First-principles data

compound  theory  remark  result
1T-HfSe₂ monolayer, free-standing, with one top-side Se point vacancy and one Zr atom  HSE06+rVV10 on r²SCAN+rVV10 geometries  the same calculation in r2SCAN+rVV10 missed its lab check; may not be converged  energy relative to the free atom (at the transition state for passing through) -3.14 eV; energy relative to an adatom on the pristine sheet (at the transition state for passing through) 1.62 eV
isolated Nb atom on substrate-free 1T-PtS₂ single layer with a cross-layer S vacancy pair on nearest-neighbour top and bottom sites  r²SCAN+rVV10  this method missed its lab check; may not be converged; the empty opening is metastable  energy relative to the free atom (at the transition state for passing through) -5.45 eV; energy relative to bulk Nb (at the transition state for passing through) 1.32 eV
one Ga atom on free-standing graphene with a six-atom hole (one ring) whose 6 rim atoms each carry one F  r²SCAN+rVV10  this method missed its lab check  energy relative to the free atom (at the transition state for passing through) -0.50 eV; energy relative to bulk Ga (at the transition state for passing through) 2.54 eV; energy relative to an adatom on the pristine sheet (at the transition state for passing through) 0.49 eV
one O atom on free-standing monolayer h-BN with a four-atom hole (one N and its three neighbours)  HSE06-D3(BJ) on r²SCAN+rVV10 geometries  r2SCAN+rVV10 missed the one such barrier measured; bonds of the sheet break open; partly strain, at r2SCAN+rVV10's lattice constant  energy relative to the free atom (at the transition state for passing through) -5.11 eV; energy relative to ½ O2 (at the transition state for passing through) -2.43 eV; energy relative to an adatom on the pristine sheet (at the transition state for passing through) -3.72 eV
individual Sr atom on free-standing graphene with a pore-6 defect (six atoms of one ring removed), its 6 edge atoms each decorated with a single F  rev-vdW-DF2 on r²SCAN+rVV10 geometries  the same calculation in r2SCAN+rVV10 missed its lab check  energy relative to the free atom (at the transition state for passing through) -1.13 eV; energy relative to an adatom on the pristine sheet (at the transition state for passing through) -0.20 eV
free-standing monolayer 1T-PtSe₂ with one Pt vacancy and one adsorbed Sr atom  HSE06+rVV10 on r²SCAN+rVV10 geometries  the same calculation in r2SCAN+rVV10 missed its lab check; the atom pulls one of the sheet's from its place  energy relative to the free atom (at the transition state for passing through) -3.49 eV; energy relative to an adatom on the pristine sheet (at the transition state for passing through) -0.82 eV
Ir adatom on freestanding h-BN (monolayer) with a four-atom pore, made by removing one N and its three neighbours, with each of the 6 rim atoms capped by a single H  RPBE on r²SCAN+rVV10 geometries  the same calculation in r2SCAN+rVV10 missed its lab check  energy relative to the free atom (at the transition state for passing through) -0.35 eV; energy relative to an adatom on the pristine sheet (at the transition state for passing through) -0.11 eV
one N atom on free-standing single-layer 1H-MoS₂ with an opposite-face S divacancy of minimal separation  r²SCAN+rVV10  r2SCAN+rVV10 missed the one such barrier measured; bonds of the sheet break open  energy relative to the free atom (at the transition state for passing through) -6.36 eV; energy relative to ½ N2 (at the transition state for passing through) -1.58 eV; energy relative to an adatom on the pristine sheet (at the transition state for passing through) -5.24 eV
Cr on free-standing pristine 1L 1H-WSe₂ under +6% biaxial strain (tensile)  r²SCAN+rVV10  this method missed its lab check; the top is a crossing of two electronic states  energy relative to the free atom (at the transition state for passing through) -0.47 eV; energy relative to bulk Cr (at the transition state for passing through) 3.28 eV
atomic Si (one atom) on free-standing graphene with a single-ring hexavacancy lined by 6 O atoms in place of its rim carbons  HSE06-D3(BJ) on r²SCAN+rVV10 geometries  r2SCAN+rVV10 missed the one such barrier measured; bonds of the sheet break open; partly strain, at r2SCAN+rVV10's lattice constant  energy relative to the free atom (at the transition state for passing through) 0.13 eV; energy relative to an adatom on the pristine sheet (at the transition state for passing through) 0.66 eV
isolated Sc atom on substrate-free 1T-PtS₂ single layer with a cross-layer S vacancy pair on nearest-neighbour top and bottom sites  r²SCAN+rVV10  this method missed its lab check; the empty opening is metastable  energy relative to the free atom (at the transition state for passing through) -6.44 eV; energy relative to bulk Sc (at the transition state for passing through) -2.24 eV; energy relative to an adatom on the pristine sheet (at the transition state for passing through) -1.84 eV
one Sn atom on free-standing monolayer 1H-MoS2 with two S vacancies, one in each face and as close as they can be  r²SCAN+rVV10  this method missed its lab check  energy relative to the free atom (at the transition state for passing through) 0.63 eV